## amorphous SiO2 bearing 4.1 fluorine atoms per square nanometer, N atom (bonded to C and Mo; one of 2 alike) of intact adsorbed Mo(NtBu)2(NMe2)2, adsorbed at a surface density of 0.69 × 10¹⁴ per cm²
PBEsol ΔSCF on r2SCAN+rVV10 geometries results
remark: not checked against measurements; one small patch, and a learned potential made the glass; the surface is metastable, as it has a lower form
core-level N 1s binding-energy shift (relative to N bonded to C and Mo in gaseous Mo(NtBu)2(NMe2)2): 1.02 eV

## Ge(100)-p(2×2) (clean, buckled dimers), N atom (in C2H6N; bonded to 2 C, and to Ge of the surface) of the adsorbed product of the step Sn(NMe2)4 → Sn(NMe2)3* + NMe2*, adsorbed at a surface density of 0.78 × 10¹⁴ per cm²
HSE06 ΔSCF on r2SCAN+rVV10 geometries results
remark: not checked against measurements; the product may have lower forms
N 1s BE shift vs. N bonded to 2 C and Sn in Sn(NMe2)4(g): -0.81 eV

## bare monoclinic-phase HfO2 (001) substrate, N atom (bonded to 2 C and Hf, and to Hf of the surface; N-C 1.47 to 1.48 Å, N-Hf 2.52 Å, N-surface Hf 2.18 Å) of intact adsorbed HfCp(NMe2)3, adsorbed at a surface density of 0.95 × 10¹⁴ per cm²
HSE06 ΔSCF on r2SCAN+rVV10 geometries results
remark: not checked against measurements; the surface is metastable, as it has a lower form; partly dissociated, with a bond stretched by over 18%; a bond of the surface opens
core-level shift of N 1s, referenced to N bonded to 2 C and Hf in isolated HfCp(NMe2)3, mean of 3 such atoms: 0.80 eV